First-principles data

Calculations on ZrNiSi4 (space group R-3m) with PET-OMat-S (machine-learned potential) yield a lowest zone-center optical phonon frequency (negative if imaginary) of 125.5 cm⁻¹. With HSE06, we obtain for tetragonal In2Mg6Sr (space group #123) a lowest zone-center optical phonon frequency (negative if imaginary) of 62.35 cm⁻¹.